bcc W Σ9 (221)[1-10] symmetrical tilt grain boundary containing O, interstitial, 1.11 solute atoms/nm² by r2SCAN -> shortest O-W distance 2.04 Å, Bader charge of the O solute -1.28 e, expansion normal to the boundary, relative to the clean one 0.08 Å